Compound  Space group  Method  Hole mass (harmonic mean over directions) [m_e]
ScTlGeF6  P312  DFT-LDA  2.103